Calculated properties

r²SCAN gives orthorhombic Pb$_{2}$TeSe (Pmma) a cell volume per atom of 33 Å^3/atom.